Formula; Symmetry; System; Theory; Remark; Result
ScBiS₃; P2₁/m, monoclinic; carriers: electrons, per-atom: 0.05; DFT-r2SCAN; -; "T_c at 0.05 e/atom electron doping (r2SCAN) 11.9 K; r2SCAN-based critical temperature for superconductivity in anisotropic theory under n-type doping of 0.05 electrons per atom 14.1 K; r2SCAN electron-phonon coupling constant λ at a doping of 0.05 electrons per atom 1.19; Allen-Dynes logarithmic average frequency ω_ln for n-type doping of 0.05 carriers per atom, calculated with r2SCAN 11.1 meV"
MgAl2SiP4; Pmc21; -; r²SCAN+rVV10; -; max. principal κ_L (300 K, BTE, r2SCAN) 30.03 W/(m·K)
K₂Co₂S₃O₁₂; P2₁, monoclinic; -; r²SCAN+U; -; theoretical bandgap 3.5 eV
A-site ordered spinel Cr₄GaLiO₈; -; (311) surface; r²SCAN+U; may be polar; γ_surf 1.6 J m-2